DFT results

N₂Zr₃ (space group Immm, no. 71) was studied in r²SCAN, where its incompressibility equals 192 GPa.